Computed values

* orthorhombic Ta$_{3}$N$_{5}$ (space group Cmcm, #63), Fe-on-Ta substitution, at the 4c site, 6-fold coordinated by nitrogen (mean distance 2.08 Å), iron and tantalum chemical potentials of 0 and -1.68 eV with the elements taken as zero: r2SCAN with HSE06 band edges (remark: not checked against measurements) formation energy in the -3 charge state with the Fermi level at the valence band maximum 8.24 eV, formation energy with the Fermi level at midgap 3.92 eV
* MgAl$_{2}$O$_{4}$ spinel, C-on-Mg substitution, at the chemical-potential limit giving the lowest formation energy, Δμ(C) = 0 eV, Δμ(Mg) = -3.85 eV (elemental references): r2SCAN with HSE06 band edges (remark: not checked against measurements) formation energy in the +2 charge state with the Fermi level at the valence band maximum -3.13 eV, formation energy in the +1 charge state with the Fermi level at the valence band maximum 1.41 eV, formation energy in the 0 charge state with the Fermi level at the valence band maximum 5.88 eV, formation energy in the -1 charge state with the Fermi level at the valence band maximum 11.10 eV, formation energy in the -2 charge state with the Fermi level at the valence band maximum 16.77 eV, formation energy with the Fermi level at midgap 4.05 eV
* monoclinic YAl$_{3}$N$_{4}$ (space group Cm, #8), B-on-N substitution, ordered alloy, Wyckoff position 2a, neighbors: 2 Al + 2 Y, mean distance 1.99 Å, optimal growth conditions for incorporation on this site, element-referenced chemical potentials B: -0.57 eV, N: -2.89 eV: r2SCAN with HSE06 band edges (remark: the host itself is unstable; the chemical potentials are unsure; an unsure finite-size correction; not checked against measurements) formation energy in the +6 charge state with the Fermi level at the valence band maximum -4.82 eV, formation energy in the +4 charge state with the Fermi level at the valence band maximum -4.37 eV
* α-AlF3 (space group R-3c), B on Al's site, in the growth that favours it most, with chemical potentials relative to the elements of 0 eV for B and -3.5 eV for Al: r2SCAN with HSE06 band edges + a polaron self-interaction correction (remark: not checked against measurements) formation energy in the +1 charge state with the Fermi level at the valence band maximum -0.59 eV
* zinc-blende ZnSe (space group F-43m), Cr on Zn's site, in the growth that favours it most, with chemical potentials relative to the elements of 0 eV for Cr and -0.23 eV for Zn: r2SCAN with HSE06 band edges (remark: not checked against measurements) formation energy in the +2 charge state with the Fermi level at the valence band maximum 0.04 eV, formation energy in the +1 charge state with the Fermi level at the valence band maximum 0.08 eV, formation energy in the 0 charge state with the Fermi level at the valence band maximum 0.90 eV, formation energy in the -1 charge state with the Fermi level at the valence band maximum 2.93 eV, formation energy with the Fermi level at midgap 0.90 eV
* h-BN, Mo-on-B substitution, each chemical potential set to the energy per atom of the pure element: HSE (remark: a hybrid suits this metal reservoir poorly; not checked against measurements) formation energy in the -2 charge state with the Fermi level at the valence band maximum 16.29 eV
* cubic AlP, Fe-on-Al substitution, at the chemical-potential limit giving the lowest formation energy, Δμ(Fe) = -0.08 eV, Δμ(Al) = -0.68 eV (elemental references): r2SCAN with HSE06 band edges (remark: the defect may not keep this charge in a larger cell; not checked against measurements) formation energy in the +2 charge state with the Fermi level at the valence band maximum 1.63 eV
* zinc-blende GeSi, Co-on-Si substitution, at the chemical-potential limit giving the lowest formation energy, Δμ(Co) = -1.23 eV, Δμ(Si) = 0 eV (elemental references): r2SCAN with HSE06 band edges (remark: not checked against measurements) formation energy in the +1 charge state with the Fermi level at the valence band maximum 3.01 eV, formation energy in the 0 charge state with the Fermi level at the valence band maximum 3.03 eV, formation energy in the -1 charge state with the Fermi level at the valence band maximum 3.54 eV, formation energy in the -3 charge state with the Fermi level at the valence band maximum 6.29 eV, formation energy with the Fermi level at midgap 3.00 eV
* tetragonal ZrO$_{2}$, Si-on-O substitution, at the chemical-potential limit giving the lowest formation energy, Δμ(Si) = -0.1 eV, Δμ(O) = -4.64 eV (elemental references): r2SCAN with HSE06 band edges (remark: an unsure finite-size correction; not checked against measurements) formation energy in the +6 charge state with the Fermi level at the valence band maximum -20.85 eV, formation energy with the Fermi level at midgap -3.72 eV
* alpha-Ga$_{2}$O$_{3}$, H-on-O substitution, at the chemical-potential limit giving the lowest formation energy, Δμ(H) = -0.71 eV, Δμ(O) = -3.34 eV (elemental references): r2SCAN with HSE06 band edges (remark: not checked against measurements) formation energy in the +1 charge state with the Fermi level at the valence band maximum -1.78 eV, formation energy with the Fermi level at midgap 0.54 eV
* wurtzite BeO (space group P6$_{3}$mc, #186), Ta-on-Be substitution, each chemical potential set to the energy per atom of the pure element: HSE (remark: not converged with the cell's size; a hybrid suits this metal reservoir poorly; not checked against measurements) formation energy in the -3 charge state with the Fermi level at the valence band maximum 33.15 eV
* sinoite (Si$_{2}$ON$_{2}$), Fe interstitial, growth conditions chosen to minimise the dopant's formation energy, Fe chemical potential 0 eV referenced to the element: r2SCAN with HSE06 band edges (remark: a lower state may be missing; an unsure finite-size correction; not checked against measurements) formation energy in the +3 charge state with the Fermi level at the valence band maximum -1.57 eV, formation energy in the +2 charge state with the Fermi level at the valence band maximum -2.21 eV, formation energy in the -3 charge state with the Fermi level at the valence band maximum 20.78 eV, formation energy in the -4 charge state with the Fermi level at the valence band maximum 27.82 eV
* ZnO, Y-on-Zn substitution, at the chemical-potential limit giving the lowest formation energy, Δμ(Y) = -4.76 eV, Δμ(Zn) = 0 eV (elemental references): r2SCAN with HSE06 band edges (remark: not checked against measurements) formation energy in the +1 charge state with the Fermi level at the valence band maximum -1.47 eV, formation energy with the Fermi level at midgap -0.20 eV
* alpha-quartz SiO$_{2}$ (space group P3$_{2}$21, #154), Ag-on-Si substitution, at the chemical-potential limit giving the lowest formation energy, Δμ(Ag) = 0 eV, Δμ(Si) = -6.86 eV (elemental references): r2SCAN with HSE06 band edges (remark: not converged with the cell's size; not checked against measurements) formation energy in the +2 charge state with the Fermi level at the valence band maximum 3.77 eV, formation energy in the +1 charge state with the Fermi level at the valence band maximum 5.20 eV, formation energy in the 0 charge state with the Fermi level at the valence band maximum 6.09 eV, formation energy in the -1 charge state with the Fermi level at the valence band maximum 8.80 eV, formation energy with the Fermi level at midgap 4.90 eV
* bixbyite In2O3 (space group Ia-3), interstitial Au, in the growth that favours it most, with chemical potentials relative to the elements of 0 eV for Au: r2SCAN with HSE06 band edges (remark: a lower state may be missing; an unsure finite-size correction; not checked against measurements) formation energy in the +4 charge state with the Fermi level at the valence band maximum -0.17 eV, formation energy in the +3 charge state with the Fermi level at the valence band maximum 0.26 eV
* tetragonal HfSiO$_{4}$ (space group I4$_{1}$/amd, #141), Bi-on-Hf substitution, at the chemical-potential limit giving the lowest formation energy, Δμ(Bi) = -1.9 eV, Δμ(Hf) = -9.45 eV (elemental references): r2SCAN with HSE06 band edges (remark: not checked against measurements) formation energy in the +1 charge state with the Fermi level at the valence band maximum 0.37 eV, formation energy in the -1 charge state with the Fermi level at the valence band maximum 4.27 eV, formation energy with the Fermi level at midgap 0.65 eV
* HfZrO4 (space group P-1), Sb on Zr's site, an ordered alloy, in the growth that favours it most, with chemical potentials relative to the elements of -0.57 eV for Sb and -7.32 eV for Zr: r2SCAN with HSE06 band edges (remark: not checked against measurements) formation energy in the +1 charge state with the Fermi level at the valence band maximum -2.06 eV, formation energy in the 0 charge state with the Fermi level at the valence band maximum 1.29 eV, formation energy in the -1 charge state with the Fermi level at the valence band maximum 4.19 eV, formation energy with the Fermi level at midgap 0.63 eV
* 1T-HfS$_{2}$ (space group P$\bar{3}$m1, #164), B interstitial, growth conditions chosen to minimise the dopant's formation energy, B chemical potential -0.16 eV referenced to the element: r2SCAN+rVV10 with HSE06 band edges (remark: a lower state may be missing; not checked against measurements) formation energy in the -1 charge state with the Fermi level at the valence band maximum 6.08 eV
* ordered inverse spinel Zn$_{2}$SnO$_{4}$ (space group P4$_{1}$22, #91), Al-on-Zn substitution, 4a site, 6-fold coordinated by O, average neighbour distance 2.13 Å, at the chemical potentials giving the lowest formation energy, μ_Al = -4.29 eV and μ_Zn = -0.48 eV referenced to the elements: r2SCAN with HSE06 band edges (remark: not checked against measurements) formation energy in the +1 charge state with the Fermi level at the valence band maximum -2.63 eV, formation energy with the Fermi level at midgap -1.00 eV
* cubic BAs (space group F$\bar{4}$3m, #216), Al interstitial, growth conditions chosen to minimise the dopant's formation energy, Al chemical potential -1.25 eV referenced to the element: r2SCAN with HSE06 band edges (remark: a lower state may be missing; not checked against measurements) formation energy in the +2 charge state with the Fermi level at the valence band maximum 6.03 eV, formation energy in the +1 charge state with the Fermi level at the valence band maximum 6.98 eV, formation energy with the Fermi level at midgap 7.86 eV
* ZnInGaO4 (space group R3m), vanadium (V, which isn't a vacancy) on Zn's site, in the growth that favours it most, with chemical potentials relative to the elements of -2.22 eV for V and -0.21 eV for Zn: r2SCAN with HSE06 band edges (remark: not checked against measurements) formation energy in the +2 charge state with the Fermi level at the valence band maximum -5.19 eV, formation energy in the +1 charge state with the Fermi level at the valence band maximum -2.90 eV
* 4H-SiC (space group P63mc), Ga on C's site, on the 2b site with 4 Si neighbours at a mean 1.88 Å, in the growth that favours it most, with chemical potentials relative to the elements of 0 eV for Ga and -0.59 eV for C: r2SCAN with HSE06 band edges (remark: not converged with the cell's size; an unsure finite-size correction; not checked against measurements) formation energy in the +3 charge state with the Fermi level at the valence band maximum 3.86 eV
* monoclinic ScAl$_{7}$N$_{8}$ (space group Cm, #8), Co-on-Al substitution, ordered alloy, lattice site 2a, coordination shell N ×4 at avg. 1.91 Å, best-case growth for forming this defect, Δμ(Co) = 0 eV, Δμ(Al) = -2.23 eV w.r.t. the pure elements: r2SCAN with HSE06 band edges (remark: the host itself is unstable; the chemical potentials are unsure; not checked against measurements) formation energy in the +2 charge state with the Fermi level at the valence band maximum 0.42 eV, formation energy in the +1 charge state with the Fermi level at the valence band maximum 0.96 eV, formation energy in the 0 charge state with the Fermi level at the valence band maximum 2.16 eV, formation energy in the -1 charge state with the Fermi level at the valence band maximum 4.66 eV, formation energy in the -2 charge state with the Fermi level at the valence band maximum 9.45 eV, formation energy with the Fermi level at midgap 1.98 eV
* rhombohedral Pb$_{2}$ZrTiO$_{6}$ (space group R3m, #160), H-on-O substitution, 9b site, nearest neighbors 1 Ti + 1 Zr, mean bond length 2.05 Å, growth limit giving the lowest formation energy, Δμ(H) = -0.71 eV and Δμ(O) = -2.49 eV vs. the elemental phases: r2SCAN with HSE06 band edges (remark: not checked against measurements) formation energy in the +1 charge state with the Fermi level at the valence band maximum -0.18 eV, formation energy in the -1 charge state with the Fermi level at the valence band maximum 6.71 eV, formation energy with the Fermi level at midgap 1.76 eV
* monoclinic Al$_{7}$BN$_{8}$ (space group Cm, #8), Ti-on-Al substitution, at the 4b lattice site of an ordered alloy, with 4 nitrogen neighbours averaging 1.90 Å from the site, grown to favour this defect most, with titanium at a chemical potential of -1.89 eV and aluminum at -1.25 eV, taking the pure elements as zero: r2SCAN with HSE06 band edges (remark: the host itself is unstable; the chemical potentials are unsure; an unsure finite-size correction; not checked against measurements) formation energy in the -4 charge state with the Fermi level at the valence band maximum 21.65 eV
* ferroelectric LiTaO3 (space group R3c), Al on Ta's site, in the growth that favours it most, with chemical potentials relative to the elements of -6.71 eV for Al and -8.47 eV for Ta: r2SCAN with HSE06 band edges (remark: not checked against measurements) formation energy in the +3 charge state with the Fermi level at the valence band maximum 0.16 eV, formation energy in the +2 charge state with the Fermi level at the valence band maximum 1.13 eV, formation energy in the +1 charge state with the Fermi level at the valence band maximum 2.25 eV, formation energy in the -2 charge state with the Fermi level at the valence band maximum 6.49 eV, formation energy with the Fermi level at midgap 1.05 eV
* romarchite (SnO), Sr-on-Sn substitution, at the chemical-potential limit giving the lowest formation energy, Δμ(Sr) = -4.01 eV, Δμ(Sn) = 0 eV (elemental references): r2SCAN+rVV10 with HSE06 band edges (remark: an unsure finite-size correction; not checked against measurements) formation energy in the 0 charge state with the Fermi level at the valence band maximum 0.88 eV, formation energy with the Fermi level at midgap 0.88 eV
* rhombohedral BaTiO$_{3}$ (space group R3m, #160), B-on-O substitution, at the chemical-potential limit giving the lowest formation energy, Δμ(B) = -0.75 eV, Δμ(O) = -4.62 eV (elemental references): r2SCAN with HSE06 band edges (remark: not converged with the cell's size; not checked against measurements) formation energy in the -2 charge state with the Fermi level at the valence band maximum 11.39 eV
* cristobalite-like GeSe2 (space group I-42d), interstitial Si, in the growth that favours it most, with chemical potentials relative to the elements of -0.67 eV for Si: r2SCAN+rVV10 with HSE06 band edges (remark: a lower state may be missing; not checked against measurements) formation energy in the +2 charge state with the Fermi level at the valence band maximum 0.84 eV, formation energy in the +1 charge state with the Fermi level at the valence band maximum 1.63 eV, formation energy in the 0 charge state with the Fermi level at the valence band maximum 2.67 eV, formation energy in the -1 charge state with the Fermi level at the valence band maximum 4.05 eV, formation energy in the -2 charge state with the Fermi level at the valence band maximum 5.69 eV, formation energy in the -3 charge state with the Fermi level at the valence band maximum 8.25 eV
* zinc-blende InAs (space group F-43m), interstitial Ag, in the growth that favours it most, with chemical potentials relative to the elements of 0 eV for Ag: r2SCAN+rVV10 with HSE06 band edges + a hydrogenic model with r2SCAN's band mass (remark: a lower state may be missing; not checked against measurements) formation energy in the 0 charge state with the Fermi level at the valence band maximum 1.06 eV
* α-Si$_{3}$N$_{4}$, Sr-on-Si substitution, substituting at Wyckoff site 6c with 4 N around it at a mean 1.74 Å, best-case growth environment for doping, Sr at -2.25 eV and Si at -1.6 eV versus their elemental reservoirs: r2SCAN with HSE06 band edges + a polaron self-interaction correction (remark: not converged with the cell's size; not checked against measurements) formation energy in the -1 charge state with the Fermi level at the valence band maximum 7.79 eV, formation energy with the Fermi level at midgap 4.73 eV
* B20 RuSi, Fe interstitial, growth conditions chosen to minimise the dopant's formation energy, Fe chemical potential -0.04 eV referenced to the element: r2SCAN with HSE06 band edges (remark: an unsure finite-size correction; a lower state may be missing; the defect may not keep this charge in a larger cell; not checked against measurements) formation energy in the -3 charge state with the Fermi level at the valence band maximum 6.48 eV, formation energy in the -4 charge state with the Fermi level at the valence band maximum 7.14 eV